DFT results

According to DFT (PBEsol), Ga7AlN6P2 in P3m1 has a mean density of states in a window of roughly ±0.4 eV centred on EF of 0.069 states/eV per atom.
According to DFT (PBEsol), Ga2AuPt2 in P4/mbm has a formation energy of -0.49 eV atom⁻¹.
According to HISS, an In5Pt(110) slab in I4/mcm (7.0 Å film) (remark: doubtful: it includes the strain energy of another functional's geometry) has a γ_surf of 0.61 J m⁻².
At the vdW-DF level, AlAu2Y3 in P4/mmm shows a mean density of states in a window of roughly ±0.4 eV centred on EF of 0.645 states/eV per atom.